tetragonal UNCl (No. 129) by HISS -> largest spin moment on one atom 1.593 μB